Computed values

Crystal  Symmetry  Theory  Result
LaP5  P21/m  r2SCAN meta-GGA  elastic constant C11 132 GPa; elastic constant C12 37.3 GPa; elastic constant C13 35.6 GPa; elastic constant C22 157 GPa; elastic constant C23 25.7 GPa; elastic constant C33 34.8 GPa
V2Ru5Rh  I4/mmm  r2SCAN meta-GGA  elastic constant C11 524 GPa; elastic constant C12 132 GPa; elastic constant C13 240 GPa; elastic constant C33 410 GPa; elastic constant C44 206 GPa; elastic constant C66 93.6 GPa